LaTh3Bi4 (Cmmm); r²SCAN+rVV10; nearest neighbours (Th–Bi): 3.23 Å; nearest neighbours (La–Bi): 3.26 Å
As$_3$P (Cmcm, No. 63); r2SCAN meta-GGA; nearest neighbours (As–P): 2.35 Å; nearest neighbours (As–As): 2.47 Å
K2SiSeS2 (C2/m); r²SCAN+rVV10; nearest neighbours (Si–S): 2.07 Å; nearest neighbours (Si–Se): 2.22 Å; nearest neighbours (K–S): 3.18 Å
ZrTiGa (P63/mmc); r2SCAN meta-GGA; nearest neighbours (Ti–Ga): 2.67 Å; nearest neighbours (Zr–Zr): 2.90 Å